With LAK on r²SCAN geometries, we obtain for an O atom (neighbours In at 2.04 Å (which has 5 O), In at 2.11 Å (5 O), In at 2.14 Å (5 O); 2.62 Å from the defect) at an O vacancy (charge +2; the missing O was bonded to 4 In; nearest metals In at 2.1 Å, In at 2.4 Å, In at 2.4 Å, In at 2.7 Å and In at 3.6 Å) in a-In–Ga–Zn–O with cation ratio In:Ga:Zn = 10:1:1 (remark: such values missed their lab check; a learned potential made the glass) an electric quadrupole coupling constant C_Q of the O-17 nucleus of 3.76 MHz and an EFG asymmetry parameter η of 0.89.
Calculations on the gas-phase ligand exchange MoO2I2 + Al(N(CH3)2)3 → MoO2(N(CH3)2)I + Al(N(CH3)2)2I with transition-state theory with Eckart tunneling on ωB97M-V//ωB97X-D3(BJ) (remark: not checked against measurements; overstated, as the saddle lies below the reactants; the pair may be trapped as a complex) yield a base-10 logarithm of the limiting high-pressure rate constant k∞ in cm³ molecule⁻¹ s⁻¹ at 100 °C of -10.8, a base-10 logarithm of the limiting high-pressure rate constant k∞ in cm³ molecule⁻¹ s⁻¹ at 200 °C of -12.1, a base-10 logarithm of the limiting high-pressure rate constant k∞ in cm³ molecule⁻¹ s⁻¹ at 300 °C of -12.9 and a base-10 logarithm of the limiting high-pressure rate constant k∞ in cm³ molecule⁻¹ s⁻¹ at 400 °C of -13.4.
Calculations on the complex of WBr4 with SiBrCl3 produced in the gas-phase abstraction reaction between WBr5 and SiCl3 (multiplicity = 3) with ωB97X-D3(BJ) yield a distance between the W and Br atoms whose bond is broken in the reaction of 2.79 angstrom, a MBO of the W–Br bond that breaks in the reaction of 0.31, a Si–Br distance (bond formed in the reaction) of 2.23 angstrom and a Si–Br Mayer BO (bond made in the reaction) of 1.07.
With PBEsol on HSE06 geometries, we obtain for the complex formed by Al at the Zr position and W at the Hf position in hafnium zirconate (HfZrO4) (Pc) (polar orthorhombic phase, Hf and Zr in alternate (001) planes, charge -2, spin 3/2, about C1 symmetry, nucleus: W with 6 O at 2.08 to 2.24 Å, part of the defect and with the most spin) (remark: transition-metal guests' couplings missed their lab check; the orbital term is left out, and may be large; the isotropic part lacks core polarization) an axial hyperfine parameter b for ¹⁸³W (with A∥ = a + 2b) of -2.93 MHz.
Calculations on Si–N bond cleavage by H3PO4 at Si(NH2)2-NH in the Si(NH2)2NH(SiH2NH)3 ring (silicon nitride cluster model) in aqueous solution (3 additional explicit water molecules, 1 M etchant, associative mechanism) with ωB97M-V/SMD//B3LYP-D4 (remark: this method missed its lab check; ωB97M-V's Si-N barriers are far below those from measured etch rates) yield a Gibbs energy of activation at 25 °C taken as the largest increase from the reactants or any preceding minimum of 32.0 kJ/mol, a log10 of the reaction rate per bond in 1/s from the Eyring equation at 25 °C with 1 M etchant of 7.2 and a decimal logarithm of the second-order Eyring rate coefficient per bond in dm³ mol⁻¹ s⁻¹ at 25 °C and infinite dilution of 9.5.
Calculations on the complex formed by Si at the Al position and Si at the Al position in theta-aluminium oxide (charge +1, spin 1/2, on the Al site with 4 O at a mean 1.77 Å and the Al site with 4 O at a mean 1.77 Å, about Cs symmetry, nucleus: O with 3 Al at 1.75 to 1.86 Å, 3.1 Å from the atom with the most spin) with PBEsol on HSE06 geometries (remark: this charge is never the stable one) yield an isotropic hyperfine parameter a for ¹⁷O of -23.6 MHz, an axial component of the ¹⁷O hyperfine tensor, (A∥ − A_iso)/2 of -3.50 MHz, an oxygen-17 quadrupole coupling constant (QCC) of 3.05 MHz and a net spin within the atom's Voronoi cell of 0.041 electrons.
Calculations on gaseous AlBr3(SMe2) (name: tribromo(dimethyl sulfide)aluminium) with G0W0@ωB97X-D3(BJ)//ωB97X-D3(BJ) (remark: not checked against measurements) yield an electron binding energy of occupied level 2, numbered downward from the highest with degenerate levels taken together of 10.5 eV, an electron binding energy of occupied level 3, numbered downward from the highest with degenerate levels taken together of 10.8 eV, an electron binding energy of occupied level 4, numbered downward from the highest with degenerate levels taken together of 11.5 eV, an electron binding energy of occupied level 5, numbered downward from the highest with degenerate levels taken together of 12.1 eV, an electron binding energy of occupied level 6, numbered downward from the highest with degenerate levels taken together of 13.1 eV and an electron binding energy of occupied level 7, numbered downward from the highest with degenerate levels taken together of 14.3 eV.
Calculations on Cu substituting for Si at the (111) twin boundary in MnP-type NiSi (2.63 solute atoms per nm²) with PBEsol + Landauer transport (remark: the same calculation in r2SCAN missed its lab check on pure metals' clean boundaries; the solute hardly binds there; the solute's site lies off the boundary plane; may not be converged) yield an additional specific resistance due to the solute of 0.13 fΩ m², a resistance-area product of 1.60 fΩ m², a mean probability of electron backscattering at the interface of 49.9 % and a Landauer conductance per unit area of 0.3110 ×10¹⁵ S/m².
Calculations on V at the coincidence interface of Cu(111) with Ta-terminated WC-type TaN(0001) (one solute atom per 0.66 nm², matched at 4:3 surface cells, rotated by 30°, TaN strained by -0.6% and -0.6%) with RPBE (remark: the same calculation in r2SCAN missed its lab check; an idealized interface, with no sites tried inside the TaN; the conductor would break within itself first) yield a ΔW_sep per solute atom (Rice-Wang), solute on the Cu fracture surface, negative for embrittlement of 0.50 eV.
Calculations on interstitial Ar in TiC (Fm-3m) (most stable site, Ar taken from Ar gas) with RPBE on rescaled r²SCAN geometries (remark: not checked against measurements; the lowest interstitial has a host atom off its site, which may take a high barrier to reach) yield a solution energy E_sol excluding zero-point energy of 9.38 eV and a zero-point-corrected dissolution energy (zero-point term from r²SCAN) of 9.43 eV.
With harmonic transition-state theory on optB88-vdW//rev-vdW-DF2, we obtain for SiH3N(CH3)2* splitting into N(CH3)2* and SiH3* on the (112) facet of tetragonal WSi2, Si-terminated, with 4.8 CH3 per nm² preadsorbed (1.24 nm² surface supercell) (remark: the same calculation in rev-vdW-DF2 missed its lab check on clean surfaces' barriers; the layer rearranges into a higher form than its reference, and a lower one may exist; may be too fast, as any rise to the separated fragments isn't counted) a log10 of the forward rate constant in s⁻¹ at 200 °C of -1.6, a log10 of the forward rate constant in s⁻¹ at 300 °C of 0.4, a log10 of the forward rate constant in s⁻¹ at 400 °C of 1.9 and a log₁₀ of the reaction probability per gas-surface collision at 300 °C, without blocking by the layer of -12.7.
Calculations on an O atom (neighbours Ga at 1.94 Å (which has 4 O), Ga at 2.00 Å (4 O), In at 2.16 Å (6 O), In at 2.52 Å (6 O); 1.98 Å from the defect) at an O vacancy (charge 0; the missing O was bonded to 1 In and 2 Ga; nearest metals In at 1.6 Å, Ga at 1.8 Å, Ga at 2.1 Å, In at 2.9 Å and In at 3.6 Å) in amorphous In-Ga-Zn oxide (In:Ga:Zn = 2:3:1) (1 eV broadening, energy scale calibrated to ZnO's measured peak) with r²SCAN with half a core hole (remark: such values missed their lab check; a learned potential made the glass) yield a leading-edge position of the O K-edge XAS at σ_abs = 0.25 Mb of 531.77 eV, an E_centroid (O K-edge XAS, 528–548 eV) of 538.61 eV, a 1st peak energy in O K-XANES (of 4 peaks) of 534.4 eV, a position of the 2nd of 4 oxygen K-edge absorption peaks of 538.0 eV, an energy of the 3rd of 4 absorption maxima at the oxygen K edge of 543.0 eV and a position of the 4th of 4 absorption peaks at the O K edge of 546.8 eV.
With rev-vdW-DF2, we obtain for an ordered monolayer of the phosphonic acid C18H39O3P (R-PO(OH)2 → RPO3H* + ½ H2, R = octadecyl) on clean tungsten (110) surface (packing density 4.72 molecules/nm², 1 per supercell) a number of tail bonds in the gauche conformation of 0 per cell, an avg. no. of bonds to substrate of 3 per molecule and an average O–W bond length (molecule–surface) of 2.27 angstrom.
With GGA-PBEsol, we obtain for the band of the antisymmetric C-H stretch of CH3 bonded to Pt (4 modes per cell) at the reacting site after the step Pt(MeCp)Me3 → Pt(MeCp)Me2* + Me* on Ru(0001), with a quarter layer of O in hcp hollows (2×2) (1.0 nm² cell) (remark: the product may have lower forms) a bond length averaged over the stretching bonds of 1.103 angstrom.
Calculations on the complex formed by P at the Si position and a vacant Si site in α-quartz silicon dioxide (P3_221) (spin state with total moment 2 μB for defect charge +1 and 1 μB for defect charge 0) with HSE yield a transition level ε(1+/0) measured from the VBM of 2.49 eV and a donor ionization energy (1+/0) of 5.33 eV.
With r²SCAN ΔSCF on r²SCAN+rVV10 geometries, we obtain for a Cl atom (in Cl4Ta; bonded to Ta; accepting an H bond from O) of the adsorbed product of the step O-H* + TaCl5 → O-TaCl4* + HCl on hydroxylated monoclinic ZrO2(-111), with 4.5 bridging OH per nm² (coverage 0.75 per nm²) (remark: its lab check passed, but had no case like this; the product may have lower forms) a Cl 2p3/2 binding energy (referenced to the vacuum level of the adsorbate-free surface, calibrated to one measured line) of 203.56 eV.